Ni2CuAl5 (R3m) | DFT (r2SCAN) | density of states within about 0.4 eV of the Fermi level: 0.433 states/eV per atom
monoclinic Hf1 Mg3 Ni8 (Cm, #8), $\mathrm{Ni_{Mg}}$[0] center (next to 3 Hf, 1 Mg and 12 Ni), 36-atom cell | DFT (r2SCAN) | density of states within about 0.4 eV of the Fermi level: 0.906 states/eV per atom